Computed values

crystal & space group & system & method & result \\
\hline
BiSb$_2$Te$_3$ & P$\bar{3}$m1 & - & r2SCAN+D3(BJ) & heat of formation -0.16 eV/atom \\
ZnMgAsO$_4$F & C2/c & - & HSE06 & volumetric mass density 4.512 g/cc; average distance from each atom to its closest neighbor 1.818 Å; a 6.237 Å; unit-cell parameter b 8.585 Å; cell parameter along the c axis 7.385 Å; ∠(a, c) of the conventional cell 112.8 ° \\
NiAs-type aluminum arsenide & P6$_3$/mmc & uniaxial strain ∥ [0001]: -2% & HSEsol+SOC & near-Fermi-level density of states (DOS, window half-width ≈ 0.2 eV) 0.108 states/eV per atom; strain energy 2.834 meV atom⁻¹; uniaxial stress (tension positive) -3.037 GPa \\
ScIn$_3$S$_6$ & R$\bar{3}$ & - & r²SCAN & volume 22.0 A^3/atom \\
Cu$_3$GeO$_4$ & I$\bar{4}$2m & - & PBEsol & net spin moment 0.12 μ_B/atom \\
MoRuGe & P$\bar{6}$m2 & - & MACE-MPA-0 (machine-learned potential) & bulk modulus K 304 GPa \\
ferric iodide & R$\bar{3}$ & - & HISS & calculated energy band gap 1.73 eV \\
ScYSe$_3$ & P2$_1$/m & - & r²SCAN & minimum optical phonon frequency ω$_{min}$ at the Γ point (imaginary modes negative) 46.26 1/cm; ε$_∞$ (isotropic average) 6.921; long-wavelength refractive index n$_∞$ averaged over polarisation directions 2.631 \\